{"compound": "SiF(SiH₃)₃ + H₂O reaction yielding HF + Si(OH)(SiH₃)₃ in water", "system": "solutes in molecular (undissociated) form, 1 M in pure water, implicit solvation only", "method": "DLPNO-CCSD(T)/CBS//B3LYP-D4 plus ωB97M-V/SMD solvation", "remark": "checked against only a few measurements; the continuum hydrates HF too weakly", "Gibbs energy of reaction at 25 °C [kJ/mol]": 30.8}
{"compound": "reaction HCl + SiF₃(N(SiH₃)₂) → SiF₃Cl + SiH₃(NHSiH₃) in aqueous solution", "system": "solutes in molecular (undissociated) form, 1 M in pure water, implicit solvation only", "method": "DLPNO-CCSD(T)/CBS//B3LYP-D4 plus ωB97M-V/SMD solvation", "remark": "checked against only a few measurements", "Gibbs energy of reaction at 25 °C [kJ/mol]": -6.7}